formula; system; functional; remark; Hirshfeld moment of Pb [μB]; net spin moment [μB]
one lead atom on an unsupported, defect-free monolayer of 1T-TiS₂; in its adsorbed configuration; r2SCAN+rVV10; the spin state depends on the k-mesh; 0.01; 0.98